Computed values

## CrCo3, (0001) film, about 8 Å thick, with Ir for the outermost Co
HSE12 results
computed band gap: 0.00 eV